Computed values

Be2TeO (Cmmm) / SOGGA11-X / strong-absorption onset (α = 10 μm⁻¹) 5.550 eV / reflectance at 589 nm 15.56 % / n(589 nm) 2.303 / imaginary refractive index (589 nm) 0.000 / n(193 nm) 3.272 / imaginary refractive index (193 nm) 0.628
cubic PdCaF6 (Fm-3m, no. 225), under biaxial strain of +3% in the (111) plane, other dimensions fixed / vdW-DF-cx / ΔE vs. the undeformed cell 10.96 meV/atom / average in-plane stress (tensile positive) 3.049 GPa
rhombohedral Al7P4As3 (R3, no. 146) / BEEF-vdW / V/N 22.0 A^3/atom
orthorhombic Hg2Mg2STe3 (Pmm2, no. 25) / rVV10+SOC / K0 38 GPa